{"formula": "clean α-Al2O3(0001) surface", "case": "surface O atom (bonded to Al, and to Si of the adsorbate; 2.1 Å above the adsorbate-free surface's top heavy atom) beside reacted SiI4 (split into I3Si (on Al and O) and I (on Al)), surface concentration Γ = 0.73 nm⁻²", "xc": "r²SCAN+rVV10", "remark": "other products may be lower", "bond length O-Al [Å]": 1.79, "bond length O-Si (to the adsorbate) [Å]": 1.56}